Simulation summary

a (010)-oriented Ga2AlAs2Sb surface [Imm2, #44] (10.3 Å thin film) was studied in PBEsol+D3(BJ), where its electron affinity equals 4.31 eV. Within LAK, the (11-20) surface of CdBe4S3Se2 [R3m] (7.2 Å film) is found to have an electron affinity of 3.13 eV. a (11-20)-oriented GePbCSn surface [P3m1, #156] (8.1 Å thin film) was studied in DFT-LDA, where its electron affinity equals 4.34 eV. Measurements on AlAs (F-43m) find an electron affinity of 3.5 eV (approximate value). Within DFT (PBEsol), a (11-20)-oriented wurtzite aluminum arsenide surface (10.0 Å thin film) is found to have an electron affinity of 3.98 eV. Within DFT-LDA, a (001)-oriented Ge2Si3 surface [C2/m, #12] (film thickness: 16.1 Å, termination: H) is found to have an electron affinity of 3.97 eV. Within r2SCAN+rVV10, a nanosheet of In2SeS [Cm, #8] (N = 2 layers) is found to have an electron affinity of 4.46 eV. Within PBE+D3(BJ), a nanosheet of WSSe [R3m, #160] (N = 3 layers) (remark: doubtful) is found to have an electron affinity of 3.27 eV. The (10-10) surface of In3Al3SbP2As3 [P31m] (18.6 Å film) was studied in DFT (PBEsol), where its electron affinity equals 3.96 eV. The (11-20) surface of InGaPAs [R3m] (6.1 Å film) was studied in HSE06 hybrid DFT, where its electron affinity equals 4.54 eV. a (010)-oriented PbZnS2 surface [Cm, #8] (3.7 Å thin film) was studied in DFT (PBE), where its electron affinity equals 2.85 eV. a (010)-oriented Na2ZnSnO4 surface [C2/m, #12] (4.7 Å thin film) was studied in PBEsol+D3, where its electron affinity equals 3.73 eV. a (010)-oriented In3AsSb2 surface [Imm2, #44] (6.8 Å thin film) was studied in DFT (PBEsol), where its electron affinity equals 4.53 eV. Within DFT-LDA, a sheet of Sb2Se2Te [R3m] (1 layer) (remark: doubtful) is found to have an electron affinity of 5.10 eV. Experimentally, SiO2 (amorphous) has an electron affinity of 0.9 eV (300 K, approximate). Within r2SCAN meta-GGA, a (001)-oriented α-cristobalite silica surface [P4_32_12, #96] (5.2 Å thin film) is found to have an electron affinity of 3.92 eV. Within HSE06 hybrid DFT, a nanosheet of AlCl3 (aluminum chloride) [C2/m, #12] (1 layer thick) is found to have an electron affinity of 1.89 eV. The (111) facet of C (carbon) [Fd-3m, #227] (film thickness: 16.4 Å, termination: H) was studied in DFT-LDA, where its electron affinity equals 0.98 eV.